DFT results

Crystal; System; Functional; Remark; Result
gas-phase reaction BaF2 → BaF + F; -; a collision-limit estimate on PBE0-D3(BJ); not checked against measurements; "maximum possible log10 k∞ at 200 °C, k∞ in s⁻¹ -47.4; maximum possible log10 k∞ at 300 °C, k∞ in s⁻¹ -36.4; maximum possible log10 k∞ at 400 °C, k∞ in s⁻¹ -28.6"
gas-phase reaction La(hmds)3 → La(hmds)2 + hmds; hmds: bis(trimethylsilyl)amido; a collision-limit estimate on ωB97M(2)//PBE0-D3(BJ); not checked against measurements; "maximum possible log10 k∞ at 200 °C, k∞ in s⁻¹ -31.7; maximum possible log10 k∞ at 300 °C, k∞ in s⁻¹ -22.2; maximum possible log10 k∞ at 400 °C, k∞ in s⁻¹ -15.5"
gas-phase reaction Ti(NMe2)3(dmae) → Ti(NMe2)3 + dmae; dmae: 2-dimethylaminoethoxo; a collision-limit estimate on ωB97M-V//PBE0-D3(BJ); "not checked against measurements; unsure, as CCSD(T) disagrees"; "maximum possible log10 k∞ at 200 °C, k∞ in s⁻¹ -26.3; maximum possible log10 k∞ at 300 °C, k∞ in s⁻¹ -18.0; maximum possible log10 k∞ at 400 °C, k∞ in s⁻¹ -12.2"
the gas-phase reaction WCl5(OEt) → WCl5 + OEt; -; a collision-limit estimate on CCSD(T)//PBE0-D3(BJ); "not checked against measurements; spin-orbit coupling is treated only roughly"; "maximum possible log10 k∞ at 200 °C, k∞ in s⁻¹ -11.2; maximum possible log10 k∞ at 300 °C, k∞ in s⁻¹ -5.8; maximum possible log10 k∞ at 400 °C, k∞ in s⁻¹ -2.0"
gas-phase reaction [Ge(NEtMe)2]2 → 2 Ge(NEtMe)2; -; a collision-limit estimate on PBE0-D3(BJ); "not checked against measurements; at the collision or kT/h limit"; maximum possible log10 k∞ at 300 °C, k∞ in s⁻¹ 13.1
the gas-phase reaction Rh(EtCp)(CO)2 → Rh(CO)2 + EtCp; -; a collision-limit estimate on PBE0-D3(BJ); not checked against measurements; "maximum possible log10 k∞ at 200 °C, k∞ in s⁻¹ -18.8; maximum possible log10 k∞ at 300 °C, k∞ in s⁻¹ -11.9; maximum possible log10 k∞ at 400 °C, k∞ in s⁻¹ -7.0"
gas-phase reaction InMe3(PMe3) → InMe3 + PMe3; -; a collision-limit estimate on r2SCAN-D4//PBE0-D3(BJ); not checked against measurements; "maximum possible log10 k∞ at 200 °C, k∞ in s⁻¹ 10.1; maximum possible log10 k∞ at 300 °C, k∞ in s⁻¹ 11.5; maximum possible log10 k∞ at 400 °C, k∞ in s⁻¹ 12.4"
gas-phase reaction Si(CF3)4 → Si(CF3)3 + CF3; -; a collision-limit estimate on ωB97M(2)//PBE0-D3(BJ); not checked against measurements; "maximum possible log10 k∞ at 200 °C, k∞ in s⁻¹ -18.2; maximum possible log10 k∞ at 300 °C, k∞ in s⁻¹ -11.4; maximum possible log10 k∞ at 400 °C, k∞ in s⁻¹ -6.7"